Computed values

Calculations on AlCeRu (space group Pnma, no. 62) with r2SCAN yield a net magnetization of 0.00 Bohr magnetons per atom.
Calculations on a V_{I} (q = 0) center in I8PbTl6 (space group Fm-3m, no. 225) with r²SCAN+rVV10 yield a net moment change per monovacancy (ΔM_vac) of 1 μB.